Simulation summary

| Formula | Symmetry | System | experiment | Method | Remark | Result |
|---|---|---|---|---|---|---|
| Ag5Cu3 intermetallic | I4mm, No. 107 | - | - | OFR2 | - | mean density of states in a window of roughly ±0.2 eV centred on EF 0.260 states/eV per atom |
| CoNi3Cu2 intermetallic | P3m1, No. 156 | (11-20) slab, thickness t = 7.4 Å | - | HISS | - | electron work function 4.26 eV |
| pyrite-type MgO2 | - | Br on the Mg site, 1/8 substitution | - | GAM | - | substitutional energy 8.48 eV |
| gold gallium antimonide (Au8Ga2Sb) | C2/m, No. 12 | (110) slab, thickness t = 3.7 Å | - | BEEF-vdW | - | electron work function 4.93 eV |
| Sn2As2Te5 | P-3m1, No. 164 | - | - | LAK | doubtful: it includes the strain energy of another functional's geometry | E_form 0.05 eV/atom |
| TiRu5Si4 | P4/mmm | (101) surface, 11.5 Å film | - | DFT-PBEsol | - | mean density of states in a window of roughly ±0.2 eV centred on EF 0.415 states/eV per atom |
| PdAuSn intermetallic | I4mm, No. 107 | (110) slab, thickness t = 15.0 Å | - | DFT-HSE06 | doubtful: it includes the strain energy of another functional's geometry | surface formation energy 0.48 J/m² |
| NaCu3ZrTeSeS2 | Cm, No. 8 | - | - | DFT (LDA) | - | average volume per atom 20.9 A^3/atom |
| scandium copper zinc silicide (Sc3CuZn3Si2) | P31m, No. 157 | - | - | WC | - | mean density of states in a window of roughly ±0.4 eV centred on EF 0.325 states/eV per atom |
| Pd2Te3Se | P21 | neutral Te interstitial, 24-atom cell, from the pure elements | - | rev-vdW-DF2 | doubtful: it includes the strain energy of another functional's geometry | formation energy E_f 2.75 eV |
| sphalerite (ZnS) | - | Ag on the Zn site, 1/27 substitution | undoped ZnS (sphalerite, F-43m): band gap = 3.6 eV (at Γ) | DD-RSH-CAM | - | theoretical maximum gap around the Fermi energy 2.826 eV; maximum atom-resolved spin moment 0.165 Bohr magnetons |
| ZnIn7 intermetallic | Fm-3m, No. 225 | Ni on the Zn site, 1/4 substitution | - | DFT-r2SCAN | - | a-axis lattice constant 9.209 Å; ⟨d⟩ from the doped site to its 12 NNs 3.146 Å; change in cell volume per atom -1.499 % |
| Sc2Ni4Pt4ZnAu | Pmm2, No. 25 | - | - | DFT-PBEsol | - | theoretical Eg 0.00 eV |
| Au2Cu2SnBi intermetallic | I4mm, No. 107 | Ni on the Au site (next to 1 Au, 4 Bi, 4 Cu and 1 Sn), 1/10 substitution | - | DFT-PBEsol | - | substitutional energy 0.13 eV |
| SrPd2In intermetallic | P6_3/mmc, No. 194 | (10-10) slab, thickness t = 7.9 Å | - | DFT-HSE06 | - | theoretical Eg 0.00 eV |
| PtAg3 intermetallic | Pm-3m, No. 221 | Fe on the Ag site, 8.33% Fe doping | - | DFT-r2SCAN | - | ⟨d⟩ from the doped site to its 12 NNs 2.820 Å; change in cell volume per atom -1.242 % |
| InGa2N3 | Pmn21 | - | - | PET-MAD-S 1.6+D3(BJ) (machine-learned potential) | - | average volume per atom 12.5 A^3/atom |
| ordered AlP0.5As0.5 | R3, No. 146 | Si on the P site (site 1 of 2), 1/8 substitution | - | DFT-PBEsol | - | substitutional energy 1.78 eV |
| CoNiCu5 intermetallic | C2/c, No. 15 | - | - | HISS | - | mean density of states in a window of roughly ±0.4 eV centred on EF 0.213 states/eV per atom; spin polarization near the Fermi level -8.05 %; maximum atom-resolved spin moment 1.937 Bohr magnetons |
| Hf3Si2 | P4/mbm | (101) surface, 6.4 Å film | - | rev-vdW-DF2 | - | electron work function 3.91 eV |
| lead tin sulfide (PbSnS2) | R3m, No. 160 | N on the S site (6-fold site), 1/14 substitution | undoped PbSnS2 (Pnma): optical gap = 1.05 eV | rVV10 | - | theoretical maximum gap around the Fermi energy 0.482 eV; theoretical ε(lowest unoccupied) − ε(highest occupied) 0.000 eV |
| Mg2Zn4S5Se | Cm, No. 8 | neutral Cu in an interstitial position, periodic cell with 36 atoms | - | v2-sregTM | - | theoretical maximum gap around the Fermi energy 2.115 eV; theoretical ε(lowest unoccupied) − ε(highest occupied) 0.000 eV |
| lanthanum rhodium carbide (LaRhC2) | P4_1, No. 76 | Pd on the Rh site, 1/8 substitution | - | DFT-HSE06 | - | substitutional energy 0.68 eV |
| CaRuSn intermetallic | - | film, in (100) orientation,, slab thickness of about 9 Å, indexed in the ordered cell, Ca atoms nearest the surface replaced with Cd | - | DFT-HSE06 | doubtful: a label or description may not fit the structure that was computed | mean density of states in a window of roughly ±0.2 eV centred on EF 0.544 states/eV per atom |